Computed values

LAK on r2SCAN geometries gives a Zn atom (bonded to 4 O; 3.69 Å from the defect) at an O vacancy (charge 0; the missing O was bonded to 2 Ga and 1 Zn; nearest metals Ga at 1.5 Å, Ga at 1.6 Å, Zn at 1.6 Å, Zn at 3.7 Å and Ga at 3.8 Å) in amorphous GaZnO_x (Ga/Zn = 2/1) (remark: such values missed their lab check; a learned potential made the glass) an electric quadrupole interaction constant C_Q(⁶⁷Zn) of 27.2 MHz.

DFT-r2SCAN gives a Zn atom (bonded to 4 O; 3.12 Å from the defect) at an O vacancy holding one H (charge -1; as H on metal; the missing O was bonded to 3 In and 1 Zn; nearest metals In at 2.0 Å, In at 2.1 Å, Zn at 2.4 Å, Zn at 3.2 Å and Zn at 3.2 Å) in amorphous mixed oxide of indium, gallium and zinc in the atomic proportions 2:1:3 (remark: such values missed their lab check; a learned potential made the glass; it may ionize in a larger cell; metals trap two of the electrons, and in HSE06 such forms are almost never as stable as charge +1; includes a lasting rearrangement of the glass) an electric quadrupole interaction constant C_Q(⁶⁷Zn) of 13.2 MHz and a ηQ of 0.86.

DFT-r2SCAN gives a Zn atom (bonded to 4 O; 3.81 Å from the defect) at an O vacancy (charge +2; the missing O was bonded to 4 In; nearest metals In at 2.4 Å, In at 2.4 Å, In at 2.5 Å, In at 2.6 Å and Zn at 3.7 Å) in amorphous InZnO_x (In/Zn = 5/1) (remark: such values missed their lab check; a learned potential made the glass) an electric quadrupole interaction constant C_Q(⁶⁷Zn) of 20.1 MHz and a ηQ of 0.63.

DFT-r2SCAN gives a Zn atom (bonded to 4 O; 2.41 Å from the defect) at interstitial H (charge -1; as a hydroxyl; nearest metals Zn at 2.4 Å, Zn at 2.5 Å, Zn at 2.5 Å, Zn at 2.5 Å and In at 3.1 Å) in amorphous InZnO_x (In/Zn = 1/2) (remark: such values missed their lab check; a learned potential made the glass; it may ionize in a larger cell; metals trap two of the electrons, and in HSE06 such forms are almost never as stable as charge +1; includes a lasting rearrangement of the glass) an electric quadrupole interaction constant C_Q(⁶⁷Zn) of -19.0 MHz and a ηQ of 0.78.

LAK on r2SCAN geometries gives a Zn atom (bonded to 4 O at 1.87 to 2.08 Å) in amorphous Ga-Zn oxide (Ga:Zn = 1:2) (defect-free, quenched sample 7) (remark: such values missed their lab check; a learned potential made the glass) an electric quadrupole interaction constant C_Q(⁶⁷Zn) of -30.2 MHz.

DFT-r2SCAN predicts that a Zn atom (bonded to 4 O; 3.74 Å from the defect) at an O vacancy with one H 3.0 Å away (charge -1; as H on metal; the missing O was bonded to 1 In and 3 Zn; the metals nearest to the vacant site are Zn at 1.4 Å, Zn at 1.5 Å, In at 2.1 Å, Zn at 2.5 Å and Zn at 3.2 Å) in amorphous InZnO_x (In/Zn = 1/3) (remark: such values missed their lab check; a learned potential made the glass; it may ionize in a larger cell; metals trap two of the electrons, and in HSE06 such forms are almost never as stable as charge +1) has an electric quadrupole interaction constant C_Q(⁶⁷Zn) of -19.2 MHz and a ηQ of 0.69.

LAK on r2SCAN geometries predicts that a Zn atom (bonded to 4 O at 1.92 to 2.02 Å) (the higher in coupling of 2 such) in amorphous GaZnO_x (Ga/Zn = 1/5) (melt-quench model no. 5, without defects) (remark: such values missed their lab check; a learned potential made the glass; the sign means little, as η is near 1) has an electric quadrupole interaction constant C_Q(⁶⁷Zn) of 11.8 MHz.

LAK on r2SCAN geometries gives a Zn atom (bonded to 4 O at 1.97 to 2.02 Å) in amorphous mixed oxide of indium, gallium and zinc in the atomic proportions 4:1:1 (melt-quench model no. 5, without defects) (remark: such values missed their lab check; a learned potential made the glass) an electric quadrupole interaction constant C_Q(⁶⁷Zn) of 9.0 MHz.

LAK on r2SCAN geometries predicts that a Zn atom (bonded to 4 O; 3.53 Å from the defect) at an O vacancy holding one H (charge -1; as H on metal; the missing O was bonded to 2 Ga and 1 Zn; nearest metals Zn at 1.7 Å, Ga at 1.9 Å, Zn at 2.5 Å, Zn at 3.0 Å and Ga at 3.1 Å) in amorphous Ga-Zn oxide (Ga:Zn = 1:1) (remark: such values missed their lab check; a learned potential made the glass; metals trap two of the electrons; includes a lasting rearrangement of the glass) has an electric quadrupole interaction constant C_Q(⁶⁷Zn) of 17.6 MHz.

LAK on r2SCAN geometries gives a Zn atom (bonded to 4 O; 3.59 Å from the defect) at interstitial H (charge -1; as a hydroxyl; nearest metals Zn at 2.4 Å, Ga at 2.4 Å, Ga at 2.6 Å, Ga at 2.8 Å and Zn at 3.1 Å) in amorphous In-Ga-Zn oxide (In:Ga:Zn = 1:3:6) (remark: such values missed their lab check; a learned potential made the glass; metals trap two of the electrons, and in HSE06 such forms are almost never as stable as charge +1) an electric quadrupole interaction constant C_Q(⁶⁷Zn) of -18.0 MHz.

DFT-r2SCAN predicts that a Zn atom (bonded to 4 O; 2.84 Å from the defect) at an O vacancy with one H 3.4 Å away (charge -1; as H on metal; the missing O was bonded to 1 Ga and 3 Zn; the metals nearest to the vacant site are Zn at 1.5 Å, Ga at 1.6 Å, Zn at 2.8 Å, Zn at 3.3 Å and Zn at 3.4 Å) in amorphous mixed oxide of indium, gallium and zinc in the atomic proportions 1:1:2 (remark: such values missed their lab check; a learned potential made the glass; metals trap two of the electrons, and in HSE06 such forms are almost never as stable as charge +1) has an electric quadrupole interaction constant C_Q(⁶⁷Zn) of 18.4 MHz and a ηQ of 0.17.

DFT-r2SCAN predicts that a Zn atom (bonded to 4 O; 2.37 Å from the defect) at interstitial H (charge +1; as a hydroxyl; nearest metals Zn at 2.4 Å, Zn at 2.4 Å, In at 2.7 Å, In at 2.9 Å and Ga at 3.0 Å) in amorphous In-Ga-Zn oxide (In:Ga:Zn = 3:1:1) (remark: such values missed their lab check; a learned potential made the glass) has an electric quadrupole interaction constant C_Q(⁶⁷Zn) of 6.9 MHz and a ηQ of 0.68.

HSE06 on r2SCAN geometries predicts that a Zn atom (bonded to 4 O; to 5 O without the defect; 2.89 Å from the defect) at interstitial H (charge -1; as a hydroxyl; nearest metals Ga at 2.5 Å, Ga at 2.5 Å, Ga at 2.7 Å, Ga at 2.9 Å and Zn at 2.9 Å) in amorphous mixed oxide of indium, gallium and zinc in the atomic proportions 1:4:1 (remark: such values missed their lab check; a learned potential made the glass; metals trap two of the electrons, and in HSE06 such forms are almost never as stable as charge +1; includes a lasting rearrangement of the glass) has an electric quadrupole interaction constant C_Q(⁶⁷Zn) of -17.3 MHz.

LAK on r2SCAN geometries gives a Zn atom (bonded to 5 O; 3.87 Å from the defect) at an O vacancy holding two H (charge 0; as two H on metals; the missing O was bonded to 2 In and 2 Zn; nearest metals In at 2.0 Å, Zn at 2.1 Å, Zn at 2.2 Å, In at 2.9 Å and Ga at 3.1 Å) in amorphous mixed oxide of indium, gallium and zinc in the atomic proportions 1:1:4 (remark: such values missed their lab check; a learned potential made the glass; the sign means little, as η is near 1) an electric quadrupole interaction constant C_Q(⁶⁷Zn) of -29.0 MHz.

LAK on r2SCAN geometries predicts that a Zn atom (bonded to 4 O at 1.89 to 2.02 Å) (the higher in coupling of 2 such) in amorphous mixed oxide of indium, gallium and zinc in the atomic proportions 2:3:1 (melt-quench model no. 6, without defects) (remark: such values missed their lab check; a learned potential made the glass) has an electric quadrupole interaction constant C_Q(⁶⁷Zn) of 21.4 MHz.

LAK on r2SCAN geometries predicts that a Zn atom (bonded to 4 O; 3.61 Å from the defect) at an O vacancy (charge +2; the missing O was bonded to 3 In and 1 Zn; nearest metals Zn at 2.0 Å, In at 2.2 Å, In at 2.6 Å, Zn at 2.8 Å and In at 3.2 Å) in amorphous mixed oxide of indium, gallium and zinc in the atomic proportions 2:1:2 (remark: such values missed their lab check; a learned potential made the glass) has an electric quadrupole interaction constant C_Q(⁶⁷Zn) of -16.0 MHz.

DFT-r2SCAN predicts that a Zn atom (bonded to 4 O; 3.51 Å from the defect) at an O vacancy holding one H (charge -1; as H on metal; the missing O was bonded to 3 In; nearest metals In at 1.7 Å, In at 1.9 Å, In at 2.2 Å, In at 3.3 Å and In at 3.7 Å) in amorphous InZnO_x (In/Zn = 2/1) (remark: such values missed their lab check; a learned potential made the glass; it may ionize in a larger cell; metals trap two of the electrons, and in HSE06 such forms are almost never as stable as charge +1) has an electric quadrupole interaction constant C_Q(⁶⁷Zn) of 19.2 MHz and a ηQ of 0.73.

r2SCAN with semicore states gives a Zn atom (bonded to 4 O at 1.95 to 2.10 Å) in amorphous In-Zn oxide (In:Zn = 1:1) (defect-free, quenched sample 7) (remark: such values missed their lab check; a learned potential made the glass) an electric quadrupole interaction constant C_Q(⁶⁷Zn) of -19.5 MHz.

LAK on r2SCAN geometries gives a Zn atom (bonded to 4 O; 2.04 Å from the defect) at an O vacancy with one H 3.5 Å away (charge -1; as H on metal; the missing O was bonded to 1 Ga and 3 Zn; the metals nearest to the vacant site are Zn at 1.5 Å, Ga at 1.7 Å, Zn at 2.0 Å, In at 3.3 Å and Ga at 3.5 Å) in amorphous mixed oxide of indium, gallium and zinc in the atomic proportions 3:2:1 (remark: such values missed their lab check; a learned potential made the glass; metals trap two of the electrons, and in HSE06 such forms are almost never as stable as charge +1) an electric quadrupole interaction constant C_Q(⁶⁷Zn) of -16.8 MHz.

r2SCAN with semicore states predicts that a Zn atom (bonded to 4 O at 1.92 to 2.17 Å) in amorphous InZnO_x (In/Zn = 1/5) (melt-quench model no. 4, without defects) (remark: such values missed their lab check; a learned potential made the glass) has an electric quadrupole interaction constant C_Q(⁶⁷Zn) of 33.4 MHz.

LAK on r2SCAN geometries gives a Zn atom (bonded to 5 O at 1.93 to 2.48 Å) in amorphous mixed oxide of indium, gallium and zinc in the atomic proportions 1:2:1 (melt-quench model no. 6, without defects) (remark: such values missed their lab check; a learned potential made the glass) an electric quadrupole interaction constant C_Q(⁶⁷Zn) of -14.5 MHz.

HSE06 on r2SCAN geometries predicts that a Zn atom (bonded to 4 O; to 5 O without the defect; 2.92 Å from the defect) at interstitial H (charge +1; as a hydroxyl; nearest metals Ga at 2.3 Å, Ga at 2.8 Å, Ga at 2.9 Å, Zn at 2.9 Å and Ga at 3.1 Å) in amorphous GaZnO_x (Ga/Zn = 5/1) (remark: such values missed their lab check; a learned potential made the glass) has an electric quadrupole interaction constant C_Q(⁶⁷Zn) of 26.8 MHz.

HSE06 on r2SCAN geometries predicts that a Zn atom (with a share of the trapped electrons; neighbours O at 1.93, 2.00 and 2.08 Å; nearest metal In at 2.52 Å; 1.8 Å from the defect) at an O vacancy with one H 2.7 Å away (charge -1; as H on metal; the missing O was bonded to 1 In, 1 Ga and 1 Zn; the metals nearest to the vacant site are Zn at 1.8 Å, In at 1.8 Å, In at 2.8 Å, In at 2.9 Å and Ga at 3.1 Å) in amorphous In-Ga-Zn oxide (In:Ga:Zn = 4:2:3) (remark: such values missed their lab check; a learned potential made the glass; metals trap two of the electrons, and in HSE06 such forms are almost never as stable as charge +1) has an electric quadrupole interaction constant C_Q(⁶⁷Zn) of 16.6 MHz and a ηQ of 0.52.

LAK on r2SCAN geometries predicts that a Zn atom (bonded to 4 O; 2.90 Å from the defect) (the lower in coupling of 2 such) at interstitial H (charge -1; as H on metal; nearest metals Zn at 1.7 Å, Zn at 1.8 Å, Zn at 2.9 Å, Zn at 2.9 Å and In at 3.1 Å) in amorphous mixed oxide of indium, gallium and zinc in the atomic proportions 5:1:6 (remark: such values missed their lab check; a learned potential made the glass; usually not the lowest form at this charge) has an electric quadrupole interaction constant C_Q(⁶⁷Zn) of -12.4 MHz.